{"compound": "Ba2Cu2O3", "space_group": "C2/m", "method": "MACE-MPA-0 (machine-learned potential)", "bulk modulus [GPa]": 46}
{"compound": "Ti2VTa3Ge3", "space_group": "Amm2", "method": "MACE-MPA-0 (machine-learned potential)", "bulk modulus [GPa]": 191}
{"compound": "Ga1 Hf2 N1", "space_group": "P6₃/mmc, No. 194", "method": "DFT (PBEsol)", "bulk modulus [GPa]": 171}
{"compound": "Na2CdBrCl3", "space_group": "Amm2", "method": "PET-OMAD-S (machine-learned potential)", "bulk modulus [GPa]": 17}
{"compound": "Y2NiZn", "space_group": "Fm-3m", "method": "SevenNet-l3i5 (machine-learned potential)", "bulk modulus [GPa]": 64}
{"compound": "Mg1 N2 Zr1", "space_group": "R3̄m, No. 166", "method": "DFT (PBEsol)", "bulk modulus [GPa]": 189}
{"compound": "Pb4SnTe5", "space_group": "I4/mmm", "method": "MACE-MPA-0 (machine-learned potential)", "bulk modulus [GPa]": 38}
{"compound": "Au9 Ca3 Sn2", "space_group": "C2/m, No. 12", "method": "PET-MAD-S 1.6 (machine-learned potential)", "remark": "doubtful: it relaxed to a cell whose proportions differ from the given one's by over 8%", "bulk modulus [GPa]": 83}
{"compound": "Au3 Sn1 Sr2 Zn4", "space_group": "P4̄m2, No. 115", "method": "HSE06 hybrid DFT", "bulk modulus [GPa]": 57}
{"compound": "GaAl2B2N5", "space_group": "Imm2", "method": "MACE-MPA-0 (machine-learned potential)", "bulk modulus [GPa]": 216}
{"compound": "As1 In6 N2 P1 Sb2", "space_group": "Cm, No. 8", "method": "DFT (PBEsol)", "bulk modulus [GPa]": 60}
{"compound": "Hg4 Mg2 S1 Se5", "space_group": "P1, No. 1", "method": "DFT (PBEsol)", "bulk modulus [GPa]": 51}
{"compound": "Al4 Co4 Nb1 Ta1 Ti2", "space_group": "Cm, No. 8", "method": "PET-OMat-S (machine-learned potential)", "bulk modulus [GPa]": 152}
{"compound": "B82-Zr₂Al", "method": "HSE06 hybrid DFT", "bulk modulus [GPa]": 109}
{"compound": "Ag6 Sb1 Sn1", "space_group": "P6̄m2, No. 187", "method": "MACE-MPA-0 (machine-learned potential)", "bulk modulus [GPa]": 67}
{"compound": "Cs2CdPbO4", "space_group": "P2/m", "method": "DFT (PBEsol)", "bulk modulus [GPa]": 79}
{"compound": "Zn3Al2Se6", "space_group": "R3", "method": "DFT (PBEsol)", "bulk modulus [GPa]": 45}
{"compound": "As3 Ge2 Li1", "space_group": "Imm2, No. 44", "method": "r2SCAN meta-GGA", "bulk modulus [GPa]": 49}
{"compound": "Ag5 Cu1 Sn6", "space_group": "R3̄, No. 148", "method": "DFT (PBEsol)", "bulk modulus [GPa]": 77}
{"compound": "CoPd2", "space_group": "C2/m", "method": "PET-OMat-S (machine-learned potential)", "bulk modulus [GPa]": 161}
{"compound": "Ru1 Zr4", "space_group": "I4/m, No. 87", "method": "PET-OMAD-S (machine-learned potential)", "bulk modulus [GPa]": 103}
{"compound": "C2 Pb1 Sn1 Ti4", "space_group": "P2/m, No. 10", "method": "DFT (PBEsol)", "bulk modulus [GPa]": 132}
{"compound": "SiTe", "space_group": "Cmc21", "method": "MACE-MPA-0+D3(BJ) (machine-learned potential)", "bulk modulus [GPa]": 28}
{"compound": "Co1 Cu7 Pd1", "space_group": "Imm2, No. 44", "method": "MACE-MPA-0 (machine-learned potential)", "bulk modulus [GPa]": 141}
{"compound": "Ag1 Hf1 Zn1", "space_group": "P6̄2m, No. 189", "method": "DFT (PBEsol)", "bulk modulus [GPa]": 123}
{"compound": "As1 Cs2 P1 S6", "space_group": "Imm2, No. 44", "method": "DFT (PBEsol)", "bulk modulus [GPa]": 9}
{"compound": "Ba3SrPo4", "space_group": "Pm-3m", "method": "PET-MAD-S 1.6 (machine-learned potential)", "bulk modulus [GPa]": 31}
{"compound": "ZrNbNiP", "space_group": "P21/m", "method": "PET-OMat-S (machine-learned potential)", "bulk modulus [GPa]": 168}
{"compound": "Au2 Ba1 La1 Sn2", "space_group": "P3̄m1, No. 164", "method": "DFT (PBEsol)", "bulk modulus [GPa]": 56}
{"compound": "Ag1 Au1 Pt1 Zn1", "space_group": "P4mm, No. 99", "method": "DFT (PBEsol)", "bulk modulus [GPa]": 165}
{"compound": "Au2 Cs4 Cu2 S1 Se2 Te1", "space_group": "P1, No. 1", "method": "HSE06 hybrid DFT", "bulk modulus [GPa]": 13}
{"compound": "Cs2ThI6", "space_group": "Fm-3m", "method": "DFT (PBEsol)", "bulk modulus [GPa]": 10}